Computed values

We ran DFT-r2SCAN on W substituting for Sc at the Σ5 (210)[001] symmetric tilt grain boundary in L12 Al3Sc (2.68 solute atoms per nm²) and found that its smallest distance between an tungsten atom and any aluminum atom is 2.66 angstrom and its additional expansion perpendicular to the boundary plane vs. the clean boundary is -0.01 angstrom. We ran DFT-r2SCAN on Σ3 (112)[1-10] symmetric tilt grain boundary of CsCl-structured NiAl with substitutional W on Ni sites (with 4.98 solute atoms per square nanometre) and found that its smallest distance between an tungsten atom and any aluminum atom is 2.46 angstrom, its smallest distance between an tungsten atom and any nickel atom is 2.77 angstrom, its Bader charge of the W solute is -2.75 e and its additional expansion perpendicular to the boundary plane vs. the clean boundary is 0.26 angstrom.